First-principles data

Si on Al's site next to Zn on Al's site in wurtzite AlN (space group P63mc) (charge +1, spin 1/2, about C1 symmetry, nucleus: Al with 4 N at 1.86 to 1.92 Å, 1.9 Å from the atom with the most spin) was studied in DD-PBE0 on HSE06 geometries, where its ²⁷Al quadrupolar coupling constant equals -4.37 MHz and its atomic spin population (Voronoi partitioning) equals -0.002 electrons.

Si on Al's site next to Si on Al's site in θ-Al2O3 (space group C2/m) (charge +1, spin 1/2, on the Al site with 4 O at a mean 1.77 Å and the Al site with 4 O at a mean 1.77 Å, about Cs symmetry, nucleus: Al with 6 O at 1.86 to 2.06 Å, 3.43 Å from the atom with the most spin, mean of 2 alike) was studied in r2SCAN on HSE06 geometries (remark: this charge is never the stable one), where its ²⁷Al quadrupolar coupling constant equals 3.55 MHz and its atomic spin population (Voronoi partitioning) equals 0.007 electrons.